With r²SCAN+rVV10, we obtain for polar orthorhombic Hf0.5Zr0.5O2 (space group 29) with cation-site Gd at 6.25% and compensating O vacancies on 1.56% of the O sublattice ((111) film, equibiaxial strain +3%, one SQS realization, cell contents Hf15Zr15Gd2O63) a density of 7.949 g/cm^3 and an effective frequency of the polar lattice vibrations of 252 cm-1.